DFT results

We ran r²SCAN+rVV10//rev-vdW-DF2 on H₂* → 2 H* on C₂H₅-precovered Ru(101̄5) (5.9 C₂H₅/nm²) (1.35 nm² cell) (remark: the same calculation in rev-vdW-DF2 missed its lab check on clean surfaces' barriers; the barrier may be too high, as the path starts above the reactants' lowest state; counts from the reactant's rearranged layer; the top may be too high, as its layer is in a higher form than the reactant's; the search may have missed a lower arrangement of the layer) and found that its energy of the activated complex relative to the reactant in the gas phase is 0.21 eV and its TS energy shift, covered minus clean surface, gas-referenced is 0.90 eV.
When the reaction MoCp(CO)2(NO)* → MoCp(CO)2* + NO* on Mo(110) precovered with 1.7 (Cp) per nm² (1.75 nm² cell) is calculated with RPBE//rev-vdW-DF2 (remark: the barrier may be too high, as the path starts above the reactants' lowest state), the energy of the activated complex relative to the reactant in the gas phase is -2.57 eV.